Simulation summary

IrPt5Sn2 (space group I4mm), (114) surface by r²SCAN -> E_surf 1.20 J m-2
Zr₃Mo₂Ga₃B (space group P6₃/mcm), (101̄0) face by r²SCAN -> E_surf 1.88 J m-2